DFT results

Compound  Symmetry  Case  Functional  Remark  Result
H₂O₂ + Sc(OH)₂(OScF(OH)(H₂O))(H₂O) = ScF(OH)(OOH)(H₂O) + Sc(OH)₃(H₂O) (aqueous, left to right)  -  solutes in molecular (undissociated) form, 1 M in pure water, implicit solvation only  ωB97M-V/C-PCM//B3LYP-D4  checked against only a few measurements  change in Gibbs energy on reaction at 25 °C 26.1 kJ mol⁻¹
a bilayer of H-MoSeTe (Se-Mo-Te from the bottom) midway between AbA BcB and AbA CaC stacking  -  sites lettered from the bottom, anions in capitals  optB86b-vdW  not checked against measurements  dipole potential step (upper vacuum relative to lower vacuum) 1281.2 mV
intermediate in the aqueous cleavage of the Si-O bond of Si(OH)3-OGe(OH)3 (a cluster model of SiGe's oxide) by two HF  -  3 further explicit waters, etchant at 1 mol/L, its parts already together, associative path; at this point: adduct  B3LYP-D4/C-PCM  -  r(Si–O_leaving) 1.809 Å; length of the new Si-F bond 1.721 Å; angle between the newly formed bond and the leaving-group bond 178 °
Ni₃₆Al₅₄C₁₀ with an amorphous structure  -  quenched from the melt, no thermal motion  LDA + Kubo-Greenwood on PBEsol geometries  the same calculation in r2SCAN missed its lab check on glasses; some light atoms bonded to each other; not fully relaxed; a learned potential made the glass  residual electrical resistivity 145 μΩ cm
initially bare 4H-SiC(11-20), after adsorbing 7.5 O per nm²  -  removal of one surface atom as Si(g), 1.07 nm² cell  HSE06//r2SCAN+rVV10  not checked against measurements; a rebuilt layer, which a real surface needn't reach; an upper bound  energy cost of removal at the easiest site found, with any ligands abstracted from the surface 9.23 eV
hexagonal cobalt  P6₃/mmc, #194  under equibiaxial tensile strain in the (0001) plane, relaxed along the normal  DFT (PBEsol)  -  small-strain biaxial modulus 535 GPa
clean AlN(101̄0) slab  -  Cl atom (bonded to Si, and to Al of the surface; one of 2 alike) of intact adsorbed Si2Cl6, at a coverage of 1.08/nm²  PBEsol ΔSCF on r2SCAN+rVV10 geometries  its lab check passed, but had no case like this; at best metastable, as a reacted form is lower  EB(Cl 2p3/2) (adsorbate-free surface E_vac = 0, calibrated to one experimental line) 206.11 eV
reaction Zr(CH3)(Cp)* → Zr(CH3)* + (Cp)* on Al-terminated D023-ZrAl3(110)  -  -  optB88-vdW//rev-vdW-DF2  the same calculation in rev-vdW-DF2 missed its lab check  forward barrier Ea,fwd, referenced to the adsorbed reactant 2.33 eV